Computed values

formula; symmetry; case; theory; remark; result
sodium tetrabromogallate; Pnma, no. 62; neutral vacancy on the bromine sublattice (V_Br) (site 2 of 3), 24-atom cell; PBEsol; -; "calculated widest band gap in the vicinity of the Fermi level 1.464 eV; calculated energy gap between occupied and unoccupied states 0.587 eV"
U2N2Te; P-3m1; neutral N vacancy, 30-atom cell; HSE06; -; "density of states N(E) averaged over approximately EF ± 0.4 eV 0.267 states/eV per atom; spin polarisation in the vicinity of the Fermi level 81.76 %; M_tot per cell 26.98 μB; largest local spin magnetic moment μ_spin 1.785 μB"
HgZn5Te6; R3, no. 146; neutral vacancy on the tellurium sublattice (V_Te) (site 1 of 4), 24-atom cell; r2SCAN; -; "average outward displacement of the defect's nearest neighbors -0.234 angstrom; maximum host-atom displacement 2.354 angstrom"
HfFePd6; P63/mmc; neutral Hf vacancy, 32-atom cell; rev-vdW-DF2; -; "density of states N(E) averaged over approximately EF ± 0.4 eV 0.857 states/eV per atom; spin polarisation in the vicinity of the Fermi level -18.99 %; M_tot per cell 15.92 μB; largest local spin magnetic moment μ_spin 3.267 μB"
Nb2AgF12; P-1, no. 2; two-dimensional structure, 1 layer; r2SCAN+D3(BJ); -; cleavage energy Ecl 0.22 J m⁻²
Pd2Ge; P31m, no. 157; -; WC; -; density of states N(E) averaged over approximately EF ± 0.4 eV 0.253 states/eV per atom
HfTi2TaN4; P3m1, no. 156; tantalum-site zirconium (Zr_Ta) (site 1 of 2), 25% Zr; MS1; -; density of states N(E) averaged over approximately EF ± 0.4 eV 0.346 states/eV per atom
GaAl5Sb6; Pmm2, no. 25; neutral antisite gallium on the antimony sublattice (Ga_Sb) (site 1 of 4), 48-atom cell; r2SCAN; -; "average outward displacement of the defect's nearest neighbors -0.154 angstrom; maximum host-atom displacement 0.162 angstrom"
TiRh2Al3; P4/mmm, no. 123; (110) surface plane, 8.3 Å film; r2SCAN; -; "avg. NN distance rNN 2.553 angstrom; film thickness measured between the outermost atomic centers 6.449 angstrom; min. internuclear distance 2.475 angstrom"
La5YC3Se3; Cm, no. 8; -; vdW-DF3-opt1; -; formation energy from the elements -1.10 eV atom⁻¹
Co2Cu2Ag3Al; P4mm; -; PBEsol; -; cell volume per atom 13.5 Å³ per atom
CdZn4Te5; I-4; (100) surface, 14.6 Å film; PBEsol; -; calculated direct band gap 1.230 eV
HfIr6Si4; P-6m2, no. 187; neutral antisite hafnium on the iridium sublattice (Hf_Ir) (12-fold site), 33-atom cell; r2SCAN; -; density of states N(E) averaged over approximately EF ± 0.4 eV 0.388 states/eV per atom
Mg2Cd2SeTe3; Pmm2, no. 25; tellurium-site antimony (Sb_Te) (site 1 of 2), 1 in 12; HSE06; -; "calculated widest band gap in the vicinity of the Fermi level 1.727 eV; calculated energy gap between occupied and unoccupied states 0.000 eV"
CuInSn2; P4/mmm, no. 123; indium-site gallium (Ga_In), 25% Ga; r2SCAN+D3(BJ); doubtful: the k-mesh, or the interpolation on it, may be too coarse; density of states N(E) averaged over approximately EF ± 0.4 eV 0.385 states/eV per atom
Cs2VCl4Br2; I4/mmm, no. 139; cesium-site strontium (Sr_Cs), 1 in 8; r2SCAN+D3(BJ); doubtful: the reference from which the result counts may be unsound; substitution energy E_sub -3.05 eV
RhAsSe; P213, no. 198; -; PBEsol; -; formation energy from the elements -0.62 eV atom⁻¹
La2Fe2In; P4/mbm, no. 127; indium-site silver (Ag_In), 1 in 6; r2SCAN; -; "lattice constant a 7.421 angstrom; unit-cell edge length c 4.333 angstrom; average distance from the dopant site to its 4 nearest neighbors 3.036 angstrom; change in average atomic volume -0.824 %"
Nb2W; I4/mmm, no. 139; (001) surface plane, 4.9 Å film; PET-OMat-S (machine-learned potential); -; surface energy σ 2.26 J m⁻²
CrIr3; Pm-3m, no. 221; chromium-site indium (In_Cr), 1 in 8; r2SCAN; -; "lattice constant a 3.824 angstrom; average distance from the dopant site to its 12 nearest neighbors 2.777 angstrom; change in average atomic volume 1.418 %"
La2Ru3Ni; R-3m, no. 166; neutral antisite ruthenium on the lanthanum sublattice (Ru_La), 24-atom cell, from the pure elements; HSE06; doubtful: it includes the strain energy of another functional's geometry; formation energy E_f 3.16 eV
ScTlGeBr6; P312, no. 149; -; PBEsol; without LO-TO splitting; highest-frequency Γ mode without LO–TO splitting 242 cm-1
Cr3Al4; I4/mmm, no. 139; (100) surface plane, 7.5 Å film; PBEsol; doubtful; net spin moment 0.53 μ_B/atom
NiAl2; Immm, no. 71; (100) surface plane, 6.2 Å film; HSE06; -; density of states N(E) averaged over approximately EF ± 0.2 eV 0.225 states/eV per atom
Ag2SiTe3; Cmc21, no. 36; -; PBEsol; -; frequency of the lowest Γ-point optical mode (negative values denote imaginary frequencies) 23.36 cm-1
AuSiAs; P1, no. 1; neutral vacancy on the silicon sublattice (V_Si), 36-atom cell, from the pure elements; PBEsol; -; formation energy E_f 2.51 eV
Ir2CuPd; F222, no. 22; -; HSE06; -; cell volume per atom 13.6 Å³ per atom
LiRhS2; P-3m1; (10-10) surface, 6.2 Å film; LDA; -; valence band maximum below the vacuum level 5.82 eV
La2Ag4InGa3; P-4m2, no. 115; neutral vacancy on the lanthanum sublattice (V_La), 30-atom cell; r2SCAN+D3(BJ)-ATM; -; density of states N(E) averaged over approximately EF ± 0.4 eV 0.523 states/eV per atom
Ga6P2As3Sb; Pm, no. 6; gallium-site silicon (Si_Ga) (next to 1 As and 3 P), 1 in 12; HSE06; doubtful: it includes the strain energy of another functional's geometry; substitution energy E_sub 1.86 eV
CaZn2Sn2; I4/mmm, no. 139; (100) surface plane, 6.7 Å film; r2SCAN; -; density of states N(E) averaged over approximately EF ± 0.2 eV 0.510 states/eV per atom
Zr6IrSb2; P31m, no. 157; neutral antisite zirconium on the antimony sublattice (Zr_Sb), 27-atom cell, from the pure elements; r2SCAN; -; formation energy E_f 3.19 eV